Simulation summary

DFT-r2SCAN run on In2NAs (R3m) finished: ρλ perpendicular to the c-axis = 49.01 10⁻¹⁶ Ω m², ρ × λ parallel to the c axis = 104.2 10⁻¹⁶ Ω m²
DFT-PBEsol run on Na2CrSnI6 (R3) finished: total magnetic moment per atom = 0.40 Bohr magnetons per atom
DFT-HSE06 run on InGa₃PBi₃ (Pmm2, #25) finished: heat of formation = -0.06 eV per atom
PET-MAD-S 1.6 (machine-learned potential) run on CaLiIn₅ (P4/mmm, #123) finished: heat of formation = -0.30 eV per atom